| Compound | Space group | System | Theory | N(E) within ~0.4 eV of E_F [states/eV per atom] |
|---|---|---|---|---|
| NbSi3C4 | P3m1 | N substituting for C (site 4 of 4), 25% N | PBEsol | 0.218 |
| ZrNbB₄ | Immm | - | rev-vdW-DF2 | 0.246 |